GeSc2Se2Te2, sheet; optB88-vdW (remark: doubtful); EA: 5.30 eV
ordered Cd0.5Hg0.5S0.5Se0.5 (R3m, #160); r2SCAN+D4; E_form: -0.50 eV per atom
wurtzite CdS; r2SCAN; electron band mass: 0.16 m_e; vs measured: electron mass 0.205 m_e (wurtzite, single crystal, exciton magneto-absorption)
layered perovskite Li2SrTa2O7 (I4/mmm, #139); revPBE; electron band mass: 0.42 m_e
ordered YTa0.5Nb0.5O4 (P1, #1), superlattice with 2/2 periodicity; PBE; volume: 12.1 A^3/atom
ordered In0.5Ga0.5S0.5Se0.5, sheet, bilayer, parallel stacking, Se over In; RPBE+D3 (remark: doubtful); E_vac − E_VBM: 6.24 eV
ordered Hf0.5Ti0.5SiO4 (Cmmm, #65), superlattice with 2/2 periodicity; r2SCAN; electron band mass: 0.95 m_e
ordered AlTe0.5Se0.5, sheet; HSE06@PBE; calculated minimum vertical band gap: 2.655 eV